Computed values

Calculations on tetragonal ScCu₅Ga₂ (P4/mmm) with DFT (r2SCAN) yield a shear modulus of 48.0 GPa, a Young's modulus of 128 GPa, a Poisson ratio of 0.33, a density of 7.76 g/cm³, a hydrostatic bulk modulus of 126 GPa and a universal anisotropy index of 2.9.
With r2SCAN+rVV10, we obtain for rhombohedral Ba₃SmInS₆ (R3̄c) a distance to the next valence band of 0.00 eV.
Calculations on D022-MgAl₃ with DFT (r2SCAN) yield an energy of formation of 0.02 eV per atom.
With DFT (r2SCAN), we obtain for tetragonal CaAuGaAl₂ (I4mm) a states at the Fermi level of 0.31 per eV per atom.
Calculations on monoclinic Ca₂In₃Ga₂ (C2/m) with DFT (r2SCAN) yield a width of hyperbolic range of 0.00 eV and a mean interband ε2 from 800 to 2500 nm of 41.
Calculations on monoclinic Ba₄O₃F₂ (C2/m) with DFT (r2SCAN) yield an elastic constant (C44) of 13.7 GPa, an elastic constant (C55) of 15.6 GPa, an elastic constant (C66) of 21.9 GPa, an elastic constant (C15) of -4.4 GPa, an elastic constant (C25) of -4.1 GPa and an elastic constant (C35) of -3.9 GPa.
Calculations on monoclinic MgV₈O₂₀ (Pm) with r2SCAN+U+rVV10 yield a field gradient Vzz (Mg) of -2.22 ×10²¹ V/m², a field gradient's asymmetry (Mg) of 0.80, a quadrupole coupling size (Mg) of 10.7 MHz and a highest NQR line (Mg) of 2.92 MHz.
Calculations on tetragonal Ca₂Ir₄InSn₃ (P4̄m2) with DFT (r2SCAN) yield a states at Fermi level with spin-orbit coupling of 0.44 per eV per atom.